Computed values

formula; space group; case; functional; remark; result
amorphous InGaZnO_x (In/Ga/Zn molar ratio 3/1/2); -; "O atom (bonded to 2 In and 1 Zn; 2.62 Å from the defect) at an O vacancy (charge 0; the missing O was bonded to 2 In, 1 Ga and 1 Zn; nearest metals In at 1.7 Å, Ga at 1.8 Å, In at 2.7 Å, Zn at 2.7 Å and Ga at 3.6 Å)"; LAK on r²SCAN geometries; "such values missed their lab check; a learned potential made the glass"; C_Q (e²qQ/h) of ¹⁷O 3.94 MHz
hydroxylated α-cristobalite SiO₂(101) (single silanols, 4.9 OH/nm²); -; "band of the Si-O stretch of O bonded to Hf and Si (mixed with the Hf-O stretch of O bonded to Hf and Si; O-C stretch of CH3 bonded to O; one mode per cell) at the reacting site before the step O-Hf(OMe)3* + H2O → O-Hf(OH)(OMe)2* + MeOH (earlier: Hf(OMe)4 monomer binds at O-H and loses OMe as MeOH), cell area 1.6 nm²"; r²SCAN+rVV10; such values missed their lab check in r2SCAN+rVV10; "ω_harm 1040 cm⁻¹; harmonic band position after H → D exchange 1035 cm⁻¹"
corundum (alumina); -; Mg–Hf defect pair (Mg_Al–Hf_Al), lowest-energy configuration for each charge state; DD-r²SCAN; not checked against measurements; "(+/0) CTL above the VBM 1.33 eV; pressure derivative of the (+1/0) level position above the valence-band maximum -9 meV/GPa; d(EC − ET)/dp, +1/0 level 59 meV/GPa"
bare Ir(111); -; "surface Ir atom (bonded to 9 Ir, and to Ta of the adsorbate; 0.1 Å above the adsorbate-free surface's top heavy atom; one of 2 alike) beside the adsorbed product of the step Ta(NMe2)5 → Ta(NMe2)4* + NMe2*, coverage 0.98 per nm²"; r²SCAN ΔSCF on r²SCAN+rVV10 geometries; "its lab check passed, but had no case like this; the product may have lower forms"; "Ir 4f7/2 core-level binding energy (CLBE, Fermi-level reference, aligned to one measured peak) 60.28 eV; ΔBE(Ir 4f7/2) vs. the substrate peak -0.53 eV; initial-state component of the Ir 4f7/2 binding energy shift with respect to the substrate line -0.64 eV; relaxation contribution to the Ir 4f7/2 chemical shift with respect to the substrate peak 0.11 eV"
hexagonal La2O3; P-3m1; N on O's site next to Zr on La's site, in its lowest form at each charge; DFT-HSE06; not checked against measurements; "P_min (q = 0), lowest principal value of the elastic dipole tensor Pij (P > 0 for expansion) -4.0 eV; intermediate eigenvalue of the elastic dipole tensor in charge state 0 (positive for lattice expansion) -4.0 eV; largest eigenvalue of the defect force-dipole tensor at charge 0 (positive when the defect expands the lattice) -0.5 eV"
BN; F-43m; C on B's site next to a vacancy of B, charge -2, Cs symmetry, atom: the defect's C, with 4 N as neighbours; DFT-r2SCAN; -; "Einstein wavenumber ν̃_E in the stiffest direction with the remaining atoms held fixed 1040 cm⁻¹; second-highest vibrational wavenumber from the single-atom partial Hessian (all other atoms frozen) 916 cm⁻¹; Einstein-oscillator wavenumber ν̃_E for one atom vibrating along its axis of smallest force constant in an otherwise rigid lattice 803 cm⁻¹"
Mn substituting for Al at the coincidence interface of Al₃Sc(111) with N-terminated wurtzite AlN(0001̄); -; one impurity atom per 1.16 nm², near-coincidence match of 4:13 surface cells, in-plane rotation 13.9°, misfit accommodated by straining AlN 3.2% and 3.2%; DFT-r2SCAN; "not checked against measurements; an idealized interface, with no sites tried inside the AlN; the conductor would break within itself first; the fracture surfaces are metastable"; free surface segregation energy, bulk Al₃Sc substitutional site → Al₃Sc fracture surface (negative when surface-bound) -0.16 eV
Ge/Ce co-substituted Pca2₁ ZrO₂ (Ge on 3.12% of cation sites, Ce on 3.12% of cation sites); -; zero stress, single Zr₃₀GeCeO₆₄ SQS, single domain, axis 1 ∥ long axis, axis 3 ∥ P (fluorite reference); DFT-HSE06; not checked against measurements; "d33 -1.8 pm/V; d31 -5.7 pm/V; d32 -2.4 pm/V; d15 -5.2 pm/V; d24 9.8 pm/V; effective d33,f of a film clamped by its substrate, along c -3.85 pm/V"